With PET-OMat-S (machine-learned potential), we obtain for AlIn2 [#139] a ΔEf of 0.14 eV per atom.
With r²SCAN, we obtain for AlPt4Ti [#216] a ΔEf of -0.40 eV per atom.
Calculations on Fe2Ga9Ho3 [#12] with GGA-PBE yield a ΔEf of -0.46 eV per atom.
With GGA-PBEsol, we obtain for V3Mo2N5 [R-3m] a ΔEf of -0.84 eV per atom.
With GGA-PBE, we obtain for Al3La2O9Y [#65] a ΔEf of -3.27 eV per atom.
Calculations on CdTe3Zn2 [#20] with PET-OMAD-S+D3(BJ) (machine-learned potential) yield a ΔEf of -0.29 eV per atom.
Calculations on C2N3TaTi4 [#160] with r²SCAN yield a ΔEf of -1.50 eV per atom.
With RPBE, we obtain for NbRu3Ti2 [#123] (remark: doubtful: it includes the strain energy of another functional's geometry) a ΔEf of -0.54 eV per atom.
With GGA-PBEsol, we obtain for HgSe2Zn [#156] a ΔEf of -0.39 eV per atom.
With GGA-PBE, we obtain for Mg2S4SeZn3 [#160] a ΔEf of -0.99 eV per atom.
With LDA, we obtain for AgP2Se6V [#5] (remark: doubtful: it includes the strain energy of another functional's geometry) a ΔEf of -0.20 eV per atom.
Calculations on AgCo2Rh [#156] with GGA-PBEsol yield a ΔEf of 0.19 eV per atom.
With r²SCAN+rVV10, we obtain for KO6ScZr2 [#38] (remark: doubtful: it includes the strain energy of another functional's geometry) a ΔEf of -3.39 eV per atom.
With r²SCAN, we obtain for AgSe [#216] (remark: doubtful: it includes the strain energy of another functional's geometry) a ΔEf of 0.09 eV per atom.
With GGA-PBE, we obtain for NbO2 [#12] (remark: doubtful: it includes the strain energy of another functional's geometry) a ΔEf of -2.49 eV per atom. When NbO2 (I41/a) is measured, the formation enthalpy is -796.2 kJ/mol (298 K).
Calculations on Cd2Hg2S3Te [#156] with r²SCAN yield a ΔEf of -0.44 eV per atom.